Calculated properties

Compound & Space group & Theory & Result \\
\hline
vanadyl selenite (VO(SeO$_3$)) & P2$_1$/c & r2SCAN+U & asymptotic Curie temperature 7.4 K \\
manganese(III) arsenate (MnAsO$_4$) & P2$_1$/c & r2SCAN+U & Curie temperature 21 K; T$_{MF}$ 30 K; asymptotic Curie temperature 30 K; bandwidth of spin-wave excitations 8.3 meV; spin stiffness D 13 meV Å²; exchange stiffness 0.29 pJ/m \\
La$_2$CuZn$_7$ & P-4m2 & DFT-r2SCAN & V$_{zz}$ at the La nucleus 5.59 ×10²¹ V/m²; η of the EFG at La 0.99; absolute value of eQV_zz/h at the lanthanum nucleus 27.9 MHz; position of the highest-frequency peak in the lanthanum NQR spectrum 5.34 MHz; V$_{zz}$ at the Cu nucleus 4.75 ×10²¹ V/m²; η of the EFG at Cu 0.00 \\
ABW-type CsAlSiO$_4$ & - & r2SCAN shifted to the HSE06 gap & threshold energy for direct absorption of 1 per micrometer 7.80 eV; calculated absorption threshold measured from the band-gap energy 1.40 eV; threshold energy for direct absorption of 10 per micrometer 8.21 eV; direct absorption coefficient at 589 nm 0.00 per μm; limiting efficiency of a 0.5-micrometre-thick solar cell based on the direct absorption spectrum 0.0 % \\
KCr$_3$Te$_3$ & P6$_3$/m & DFT-r2SCAN & V$_{zz}$ at the K nucleus 0.42 ×10²¹ V/m²; η of the EFG at K 0.00; absolute value of eQV_zz/h at the potassium nucleus 0.607 MHz; position of the highest-frequency peak in the potassium NQR spectrum 0.303 MHz; V$_{zz}$ at the Cr nucleus 2.63 ×10²¹ V/m²; η of the EFG at Cr 0.81 \\
BaInMoF$_6$ & P-3 & r2SCAN+U shifted to the HSE06 gap & ordinary refractive index at 589 nm 1.77; refractive index along the c axis at 589 nm 1.98 \\
MgInBr$_3$ & Pnma & r2SCAN+rVV10 & effective mass of electrons 0.53 m₀ \\
FrTmO$_2$ & P6$_3$/mmc & DFT-r2SCAN & Tm–O nearest-neighbor distance 2.30 Å; Fr–O nearest-neighbor distance 3.13 Å \\
RhSiTe & P2$_1$/c & r2SCAN shifted to the HSE06 gap & calculated absorption threshold measured from the band-gap energy 0.23 eV; threshold energy for direct absorption of 10 per micrometer 1.45 eV; direct absorption coefficient at 589 nm 31 per μm; limiting efficiency of a 0.5-micrometre-thick solar cell based on the direct absorption spectrum 24.8 % \\
Rb$_2$LiCuCl$_6$ & Fm-3m & DFT-r2SCAN & η of the EFG at Cu 0.00; absolute value of eQV_zz/h at the copper nucleus 0.552 MHz; position of the highest-frequency peak in the copper NQR spectrum 0.276 MHz; V$_{zz}$ at the Cl nucleus 18.8 ×10²¹ V/m²; η of the EFG at Cl 0.00; absolute value of eQV_zz/h at the chlorine nucleus 37.2 MHz \\
CsLiTcI6 & P312 & r2SCAN+rVV10 & DOS effective mass m$_d$* of the conduction band 8.8 m₀; effective conduction band density of states (300 K) 6.6e+20 cm^-3; CB1–CB2 separation within the CBM spin channel 0.00 eV; hole eff. mass 4.6 m₀; valence band DOS mass 7.7 m₀; VB effective density of states at 300 K 5.3e+20 cm^-3 \\
CaYPd$_4$Al$_2$ & P-6m2 & DFT-r2SCAN & Re ε$_r$ at 633 nm wavelength -6.6; imaginary part of the dielectric function at 633 nm 7.7 \\